Y2Al3Si2 (C2/m), -2.4% biaxial strain in the (100) plane / LDA / DOS within ~0.2 eV of EF: 0.298 states/eV per atom
tetragonal Ni2ZrSi2 (I4/mmm), shear strain of +6.75% between the [100] and [001] directions / mBEEF / DOS within ~0.2 eV of EF: 0.527 states/eV per atom
triclinic C6H6Br2N2O (P-1) / r2SCAN0 / calculated bandgap: 4.28 eV
rhombohedral Pb7CdTe8 (R3m) / PBEsol (remark: doubtful: the gap is so narrow that the bands may be inverted) / average electron effective mass: 0.47 m_0
orthorhombic RhNb8 (Fmmm) / HISS / calculated bandgap: 0.00 eV
cubic RhZrLiSi (F-43m) / PBEsol / D_calc: 6.588 g/cm³ / mean distance to the closest neighbouring atom: 2.657 angstrom / unit-cell parameter a: 6.136 angstrom / mean distance d_avg of the 8 nearest atoms from the Rh site: 2.657 angstrom
hexagonal SnTi2 (P63/mmc) / WC / K0: 126 GPa
trigonal Al6Se5S (P3m1), at a pressure of 2 GPa / PBEsol+D3(BJ) / directional harmonic mean hole mass ⟨1/mh*⟩⁻¹: 0.406 m_0
cubic CuRhSc2 (Fm-3m) / HISS / DOS within ~0.2 eV of EF: 0.489 states/eV per atom / Fermi velocity averaged over the Fermi surface: 6.752 10⁵ m/s / G_VRH: 41.94 GPa / Young's modulus (Voigt–Reuss–Hill average): 112.8 GPa / elastic stiffness coefficient c11: 173.2 GPa / elastic stiffness coefficient c12: 94.49 GPa
monoclinic Hg3MgTeSe3 (Cm) / PET-OMAD-S (machine-learned potential) / G_VRH: 12.05 GPa / Young's modulus (Voigt–Reuss–Hill average): 33.12 GPa / polycrystalline Poisson's ratio ν (Hill average): 0.375 / longitudinal sound velocity vl (polycrystalline): 2.941 km/s / transverse wave speed cT in a polycrystalline solid: 1.316 km/s / Debye temperature derived from elastic moduli: 142.9 K
orthorhombic Pt4CoFe5 (Cmmm), in the Fe5CoNi4 lattice / PBEsol (remark: doubtful) / magnetic moment per atom: 1.34 μB per atom
hexagonal SnAgSr (P-6m2) / LDA / E_f: -0.56 eV/atom
monoclinic FeLiBr2I2 (C2), +0.75% equibiaxial strain in (001) / PBEsol / mean atomic volume: 33.9 A^3/atom
beta-acetonitrile (C2H3N) / GLLB-SC / calculated bandgap: 9.93 eV
Nb6Cr2Sn (Imm2), -1.5% biaxial strain in the (001) plane / PET-MAD-S 1.6 (machine-learned potential) / mean atomic volume: 16.7 A^3/atom
In3GaAs4 (Amm2), +3% biaxial strain in the (001) plane / PET-MAD-S 1.6 (machine-learned potential) / mean atomic volume: 29.2 A^3/atom
trigonal Ga2Mn2Si (P-3m1), -3% biaxial strain parallel to (0001), zero out-of-plane strain / r2SCAN / magnetic moment per atom: 0.90 μB per atom
trigonal OsMnBaO6 (P-31c) / PBEsol / E_f: -1.79 eV/atom
ScSi2 (Cmcm), on the lattice of ScGe2 / r2SCAN / mean distance to the closest neighbouring atom: 2.644 angstrom / mean distance d_avg of the 8 nearest atoms from the Si site: 2.789 angstrom
orthorhombic MnSO4 (Cmcm), -3.6% equibiaxial strain in (001) / r2SCAN (remark: doubtful) / min. optical phonon freq. at Γ (imag. as negative): -34.63 cm^-1
tetragonal Ca4Sb2S (I-42d), +1% biaxial strain parallel to (001), zero out-of-plane strain / HSE06 / calculated min. direct gap: 1.784 eV / strain energy: 1.734 meV per atom / direction-averaged in-plane stress σip (positive for tension): 0.984 GPa
monoclinic NbBi2KO6 (C2/m) / LC-ωPBE / calculated min. direct gap: 9.300 eV
orthorhombic PbHgAg2S2Te2 (Aem2) / mBJ (remark: doubtful) / real refractive index (589 nm): 2.536
orthorhombic Pb4SSe2Te (Fmmm) / PET-MAD-S 1.6 (machine-learned potential) / mean atomic volume: 30.4 A^3/atom